When Ra₂YSbO₆ in Fm3̄m, #225 is calculated with BEEF-vdW (remark: doubtful), the harmonic mean of the directional hole effective masses is 1.571 m0.

When TaZrSi in Fmmm, #69 is calculated with PBEsol (remark: doubtful: it relaxed to a cell whose proportions differ from the given one's by over 8%), the E_f is -0.7 eV per atom.

We ran PBEsol on SrIrNiP₂ in I4̄m2, #119 and found that its E_f is -0.8 eV per atom.

When MnAu₂ in I4/mmm, #139 is calculated with SCAN+rVV10, the E_f is -0.4 eV per atom.